{"compound": "Cr7C5", "space_group": "Cmcm", "method": "r2SCAN meta-GGA", "largest atomic moment [μB]": 1.99, "magnetisation [T]": 0.00, "size of the spin polarisation at Fermi level [%]": 0.00}
{"compound": "orthorhombic Mo2C", "system": "dilute limit of Lu doping", "method": "r2SCAN meta-GGA", "heat of solution of Lu on Mo's site [eV]": -0.35, "heat of solution of Lu on Mo's site at saturation [eV]": 0.85, "change of volume by one atom of Lu on Mo's site [Å³]": 6.2}
{"compound": "La3Ga3Mo2O12", "space_group": "Ia-3d", "method": "r2SCAN meta-GGA", "shear modulus [GPa]": 60, "Young's modulus [GPa]": 159}
{"compound": "Co3Al4", "space_group": "R-3m", "method": "r2SCAN meta-GGA", "remark": "the magnetic order is undecided", "net magnetic moment [μB per atom]": 0.00}
{"compound": "TiW2Cr2Co5Ge5", "space_group": "Imm2", "system": "(010) surface", "method": "r2SCAN meta-GGA", "remark": "on (010), N next to Co and Cr, H to Co", "barrier to splitting adsorbed NH3 in r2SCAN [eV]": 0.60, "transition-state energy for splitting NH3 in r2SCAN [eV]": -0.4}
{"compound": "orthorhombic GaAl3N4", "space_group": "Pmn21", "system": "(210) slab", "method": "r2SCAN+rVV10", "surface energy [J/m²]": 2.47}
{"compound": "zincblende MgSe", "method": "HSEsol", "volume [Å³ per atom]": 25.9}
{"compound": "orthorhombic Ru2RhGe3", "space_group": "P212121", "system": "(201) slab", "method": "r2SCAN meta-GGA", "work function [eV]": 4.84}